First-principles data

solid C4H11ClSi (SMILES C[Si](C)(C)CCl), molecular crystal, space group Pna21, 4 formula units per primitive cell; rev-vdW-DF2; ⟨Si–C⟩ 1.884 Å; smallest intermolecular Cl–H separation 2.75 Å; closest intermolecular H···H contact 2.28 Å; smallest intermolecular C–H separation 2.92 Å